DFT results

We ran hybrid DFT (HSE06) on a (100) slab of Zr2PtGa2 (P4/mbm) (t_film = 9.7 Å) and found that its calculated band-gap energy is 0.0 eV.